Calculations on interstitial H$_2$ in a-InGaZnO with In:Ga:Zn = 1:4:1 with r2SCAN (remark: a learned potential made the glass; not checked against measurements) yield a σ(min. single-hop E$_a$) over void-adjacent sites (H$_2$ migration, q = 0) of 0.53 eV and a spread (1σ) over sites adjacent to voids in the lowest elementary-step barrier for H$_2$ cleavage into one cation-bound H and a hydroxyl at charge 0 of 0.29 eV.
With HSE06, we obtain for an interstitial H2 molecule in amorphous InGaZnO4 (cooled at 3 K/ps) (remark: a learned potential made the glass; not checked against measurements) a spread (1σ) over sites adjacent to voids in the lowest elementary-step barrier for H$_2$ cleavage into one cation-bound H and a hydroxyl at charge 0 of 0.25 eV and a σ(min. single-hop E$_a$) over void-adjacent sites (H$_2$ migration, q = 0) of 0.38 eV.